DFT results

transition-state theory on r2SCAN+rVV10 gives the reaction P-O + H2 → P-H + H-O of one molecule with one P-O bond in B- and P-doped silica glass with B:P:Si = 3:2:14 (simulated as Si₂₈B₆P₄O₇₅) (at one 1.56 Å bond picked for a low transition state, with the attacked P bonded to 4 O, and the leaving O to 1 P and 1 Si at an angle of 152° to the bond) (remark: not checked against measurements; the glass is a bond-switching model; other bonds change too; the highest of 3 saddles; the H passes by way of another atom; rough, as the saddle's unstable mode wasn't resolved; a higher saddle may lie on the way; no tunnelling or back reaction) a pre-exponential factor including the ZPE term at 900 °C (log10 of the value in s⁻¹) of 12.0.
transition-state theory on r2SCAN+rVV10 predicts that the reaction Si-O + HBr → Si-Br + H-O of one molecule with one Si-O bond in SiO₂ glass (at one 1.64 Å bond picked for a low transition state, with the attacked Si bonded to 4 O, and the leaving O to 2 Si at an angle of 128° to the bond) (remark: not checked against measurements; a learned potential made the glass; rough, as the saddle's unstable mode wasn't resolved; no tunnelling or back reaction) has a pre-exponential factor including the ZPE term at 25 °C (log10 of the value in s⁻¹) of 10.9, a log10 of the first-order rate constant in s⁻¹ at 400 °C for a molecule adjacent to the bond of 4.4, a log10 of the reaction rate per bond in s⁻¹ at 400 °C, in equilibrium with the gas at 1 bar of -0.1, a pre-exponential factor including the ZPE term at 400 °C (log10 of the value in s⁻¹) of 11.2, a log10 of the first-order rate constant in s⁻¹ at 900 °C for a molecule adjacent to the bond of 7.3 and a log10 of the reaction rate per bond in s⁻¹ at 900 °C, in equilibrium with the gas at 1 bar of 2.1.
transition-state theory on r2SCAN+rVV10 gives the reaction P-O + NH3 → P-NH2 + H-O of one molecule with one P-O bond in Si₃₂P₄O₇₄ model of phosphosilicate glass with one phosphorus atom per eight silicon atoms (at one 1.57 Å bond picked as typical, with the attacked P bonded to 4 O, and the leaving O to 1 P and 1 Si at an angle of 134° to the bond) (remark: not checked against measurements; the glass is a bond-switching model; the highest of 2 saddles; the H passes by way of another atom; a higher saddle may lie on the way; no tunnelling or back reaction) a pre-exponential factor including the ZPE term at 25 °C (log10 of the value in s⁻¹) of 12.0, a log10 of the first-order rate constant in s⁻¹ at 400 °C for a molecule adjacent to the bond of -2.7, a log10 of the reaction rate per bond in s⁻¹ at 400 °C, in equilibrium with the gas at 1 bar of -5.5, a pre-exponential factor including the ZPE term at 400 °C (log10 of the value in s⁻¹) of 11.1, a log10 of the first-order rate constant in s⁻¹ at 900 °C for a molecule adjacent to the bond of 2.9 and a log10 of the reaction rate per bond in s⁻¹ at 900 °C, in equilibrium with the gas at 1 bar of -0.9.
transition-state theory on r2SCAN+rVV10 predicts that the reaction Si-CH3 + HF → Si-F + CH4 of one molecule with one Si-CH3 bond in a-SiC:H with 42 at.% H (modeled as Si₄₀C₄₄H₆₀) (at one 1.88 Å bond picked for a low transition state, with the attacked Si bonded to 2 C and 2 Si, and the leaving C to 3 H and 1 Si at angles of 108°, 109° and 114° to the bond) (remark: not checked against measurements; the glass is a bond-switching model; no tunnelling or back reaction) has a pre-exponential factor including the ZPE term at 25 °C (log10 of the value in s⁻¹) of 13.6, a log10 of the first-order rate constant in s⁻¹ at 400 °C for a molecule adjacent to the bond of 2.1, a log10 of the reaction rate per bond in s⁻¹ at 400 °C, in equilibrium with the gas at 1 bar of -2.8, a pre-exponential factor including the ZPE term at 400 °C (log10 of the value in s⁻¹) of 12.7, a log10 of the first-order rate constant in s⁻¹ at 900 °C for a molecule adjacent to the bond of 6.3 and a log10 of the reaction rate per bond in s⁻¹ at 900 °C, in equilibrium with the gas at 1 bar of 1.0.
transition-state theory on r2SCAN+rVV10 predicts that the reaction Ti-O + NH3 → Ti-NH2 + H-O of one molecule with one Ti-O bond in TiO₂ glass (at one 1.78 Å bond picked for a low transition state, with the attacked Ti bonded to 5 O, and the leaving O to 2 Ti at an angle of 131° to the bond) (remark: not checked against measurements; a learned potential made the glass; other bonds change too; the attacked bond doesn't fully break; no tunnelling or back reaction) has a pre-exponential factor including the ZPE term at 25 °C (log10 of the value in s⁻¹) of 14.8, a pre-exponential factor including the ZPE term at 400 °C (log10 of the value in s⁻¹) of 13.5 and a pre-exponential factor including the ZPE term at 900 °C (log10 of the value in s⁻¹) of 13.1.
transition-state theory on r2SCAN+rVV10 predicts that the reaction Si-C + HF → Si-F + H-C of one molecule with one Si-C bond in amorphous hydrogenated silicon carbonitride (a-SiCN:H) containing 39 at.% hydrogen (Si₃₆N₂₂C₂₈H₅₄ model) (at one 1.85 Å bond picked as typical, with the attacked Si bonded to 1 H, 1 N and 2 C, and the leaving C to 1 H and 3 Si at angles of 106°, 110° and 116° to the bond) (remark: not checked against measurements; the glass is a bond-switching model; no tunnelling or back reaction) has a pre-exponential factor including the ZPE term at 25 °C (log10 of the value in s⁻¹) of 13.7, a log10 of the first-order rate constant in s⁻¹ at 400 °C for a molecule adjacent to the bond of -5.3, a log10 of the reaction rate per bond in s⁻¹ at 400 °C, in equilibrium with the gas at 1 bar of -7.1, a pre-exponential factor including the ZPE term at 400 °C (log10 of the value in s⁻¹) of 12.8, a log10 of the first-order rate constant in s⁻¹ at 900 °C for a molecule adjacent to the bond of 2.2 and a log10 of the reaction rate per bond in s⁻¹ at 900 °C, in equilibrium with the gas at 1 bar of -1.6.
transition-state theory on r2SCAN+rVV10 predicts that the reaction Si-C + HF → Si-F + H-C of one molecule with one Si-C bond in a-SiOC (9 at.% C, H-free, Si₄₂C₁₀O₆₄ supercell) (at one 2.05 Å bond picked for a low transition state, with the attacked Si bonded to 2 O and 2 C, and the leaving C to 4 Si at angles of 100°, 101° and 113° to the bond) (remark: not checked against measurements; the glass is a bond-switching model; no tunnelling or back reaction) has a pre-exponential factor including the ZPE term at 900 °C (log10 of the value in s⁻¹) of 12.0.
transition-state theory on r2SCAN+rVV10 predicts that the reaction Al-O + NH3 → Al-NH2 + H-O of one molecule with one Al-O bond in HfAl₂O₅ glass (at one 1.82 Å bond picked as typical, with the attacked Al bonded to 5 O, and the leaving O to 3 Al at angles of 98° and 132° to the bond) (remark: not checked against measurements; a learned potential made the glass; other bonds change too; includes the molecule's move from another atom, where it may react more easily; the attacked bond doesn't fully break; no tunnelling or back reaction) has a pre-exponential factor including the ZPE term at 25 °C (log10 of the value in s⁻¹) of 15.1, a pre-exponential factor including the ZPE term at 400 °C (log10 of the value in s⁻¹) of 13.9 and a pre-exponential factor including the ZPE term at 900 °C (log10 of the value in s⁻¹) of 13.5.
transition-state theory on r2SCAN+rVV10 gives the reaction Si-O + H2O → Si-OH + H-O of one molecule with one Si-O bond in amorphous SiOCN with 11% H (modelled as Si40O40N18C10H14) (at one 1.68 Å bond picked for a low transition state, with the attacked Si bonded to 2 O and 2 C, and the leaving O to 2 Si at an angle of 133° to the bond) (remark: not checked against measurements; the glass is a bond-switching model; the attacked bond doesn't fully break; no tunnelling or back reaction) a pre-exponential factor including the ZPE term at 900 °C (log10 of the value in s⁻¹) of 13.3.
transition-state theory on r2SCAN+rVV10 predicts that the reaction B-N + HF → B-F + H-N of one molecule with one B-N bond in threefold-coordinated (sp²) amorphous BN (at one 1.48 Å bond picked for a low transition state, with the attacked B bonded to 3 N, and the leaving N to 3 B at angles of 102° and 143° to the bond) (remark: not checked against measurements; the glass is a bond-switching model; the highest of 2 saddles; the H passes by way of another atom; no tunnelling or back reaction) has a pre-exponential factor including the ZPE term at 25 °C (log10 of the value in s⁻¹) of 12.5, a log10 of the first-order rate constant in s⁻¹ at 400 °C for a molecule adjacent to the bond of 11.8, a log10 of the reaction rate per bond in s⁻¹ at 400 °C, in equilibrium with the gas at 1 bar of 9.0, a pre-exponential factor including the ZPE term at 400 °C (log10 of the value in s⁻¹) of 12.2, a log10 of the first-order rate constant in s⁻¹ at 900 °C for a molecule adjacent to the bond of 11.8 and a log10 of the reaction rate per bond in s⁻¹ at 900 °C, in equilibrium with the gas at 1 bar of 7.5.
transition-state theory on r2SCAN+rVV10 predicts that the reaction Zr-O + H2O → Zr-OH + H-O of one molecule with one Zr-O bond in ZrSiO₄ glass (at one 2.12 Å bond picked as typical, with the attacked Zr bonded to 7 O, and the leaving O to 3 Zr at angles of 109° and 132° to the bond) (remark: not checked against measurements; a learned potential made the glass; other bonds change too; includes the molecule's move from another atom, where it may react more easily; rough, as the saddle's unstable mode wasn't resolved; the attacked bond doesn't fully break; no tunnelling or back reaction) has a pre-exponential factor including the ZPE term at 25 °C (log10 of the value in s⁻¹) of 12.6, a pre-exponential factor including the ZPE term at 400 °C (log10 of the value in s⁻¹) of 12.5 and a pre-exponential factor including the ZPE term at 900 °C (log10 of the value in s⁻¹) of 12.5.
transition-state theory on r2SCAN+rVV10 gives the reaction Si-N + NH3 → Si-NH2 + H-N of one molecule with one Si-N bond in hydrogenated silicon nitride glass (SiN:H, H atomic fraction 20%) represented by Si₄₄N₆₂H₂₆ (at one 1.75 Å bond picked as typical, with the attacked Si bonded to 4 N, and the leaving N to 3 Si at angles of 116° and 125° to the bond) (remark: not checked against measurements; the glass is a bond-switching model; the attacked bond doesn't fully break; no tunnelling or back reaction) a pre-exponential factor including the ZPE term at 900 °C (log10 of the value in s⁻¹) of 12.7.